Crystal & Space group & Case & Theory & Result \\
\hline
Cs$_{4}$PtSn$_{9}$ & I4mm & - & GGA-PBEsol & mass density 4.96 g/cc; E$_{hull}$ (compound itself excluded from the hull) 22 meV per atom \\
RuPt8 & P-31m & - & r²SCAN & bulk modulus K 256 GPa \\
Al$_{2}$VTe$_{4}$ & P-3m1 & - & r²SCAN+rVV10 & mass density 4.88 g/cc; E$_{hull}$ (compound itself excluded from the hull) 1 meV per atom; energy of cohesion 3.76 eV/atom \\
CoSc5Se5 & C2/m & - & GGA-PBEsol & atomic volume 20.8 A^3/atom \\
CaBeC & P4/nmm & - & HSEsol & formation energy per atom -0.05 eV/atom \\
LaPt$_{4}$Hg & F-43m & (211) face & LDA & γ$_{surf}$ 1.81 J/m2 \\
Fe$_{4}$RhPt$_{4}$B & P1 & - & r²SCAN & atomic volume 13.4 A^3/atom \\
Ni$_{7}$PdSi$_{8}$ & P-1 & (-111) face & BEEF-vdW, on RPBE's structures & E$_{ads}$(H) from BEEF-vdW -0.49 eV; E$_{ads}$(S) from BEEF-vdW -1.61 eV; E$_{ads}$(H) − E$_{ads}$(S) (BEEF-vdW) 1.12 eV \\